HSE gives a nanosheet of Bi1 Sb1 Se3 in C2/m (2 layers) a theoretical band gap of 0.92 eV.